First-principles data

Compound  Case  Functional  Remark  ETS − E(site⁰) − E(H₂O, gas) [eV]
ordinary near-interface As–As bond in Al₂O₃/GaAs(001) (As-terminated substrate)  1.0 Å into the GaAs from interface 1, the upper As-terminated (001) face of GaAs against Al2O3, total charge 0, reaction: As-As + H2O → As-OH + H-As  r²SCAN+rVV10  one path at one site in one model; an end point may not be fully relaxed; more than one step, with one saddle converged; not checked against measurements  0.97
host Zr-O bond close to the interface of an amorphous ZrO₂ film on amorphous SiO₂  2.1 Å into the amorphous ZrO2 from interface 1, total charge 0, reaction: Zr-O + H2O → Zr-OH + H-O  HSE06  one path at one site in one model; the bonds that change differ from those named; an end point may not be fully relaxed; may include a change elsewhere in the stack; more than one step, with one saddle converged; not checked against measurements  1.61
an O vacancy near the interface of SiO2 on the polar faces of 4H-SiC  0.9 Å into the amorphous SiO2 from interface 1, the Si face, (0001), of 4H-SiC against SiO2, total charge 0, reaction: Si-Si + H2O → Si-OH + H-Si  r²SCAN  one path at one site in one model; the bonds that change differ from those named; an end point may not be fully relaxed; more than one step, with one saddle converged; not checked against measurements  1.57
regular Si-O bond near the interface of HfO2/SiO2 on Si(001)  1.7 Å into the amorphous SiO2 from interface 1, the upper (001) face of Si against SiO2, total charge 0, reaction: among the atoms of Si-O + H2O, a step that breaks Hf-O and O-H and forms O-H and Si-O  r²SCAN+rVV10  one path at one site in one model; a more direct path may be much lower; not checked against measurements  1.16